- CaMgAg5 (I-4m2): HSE12s average DOS within approximately ±0.4 eV of the Fermi level 0.306 states/eV per atom